When a (001)-oriented surface of B19 TiPd (No. 51) is calculated with r²SCAN, the work function is 4.41 eV. When a (111)-oriented surface of VNiGe (No. 62) is calculated with r²SCAN, the work function is 4.76 eV. When a (100)-oriented surface of Th2Al2C3 (No. 58) is calculated with r²SCAN, the work function is 3.36 eV. When the (110) surface of TiAl2Si (I4/mmm) is calculated with r²SCAN, the work function is 4.03 eV. When a (101)-oriented surface of C54 titanium digermanide is calculated with r²SCAN, the work function is 4.31 eV. We ran r²SCAN on a (100)-oriented surface of Y6Ir5 (No. 71) and found that its work function is 3.38 eV. When a (110)-oriented surface of PrCuGe2 (No. 63) is calculated with r²SCAN, the work function is 3.04 eV. We ran r²SCAN on a (20-21)-oriented surface of LaAg2Al3 (No. 191) and found that its work function is 3.82 eV. We ran r²SCAN on the (110) surface of Mn5Co6Al (Cmmm) and found that its work function is 4.17 eV. We ran r²SCAN on a (11-2)-oriented surface of Fe6Ga2Al (No. 12) and found that its work function is 4.57 eV. We ran r²SCAN on the (11-20) surface of Ti5CuSb3 (P63/mcm) and found that its work function is 4.29 eV. When the (021) surface of Sc6Au5Cd (Cmmm) is calculated with r²SCAN, the work function is 3.25 eV.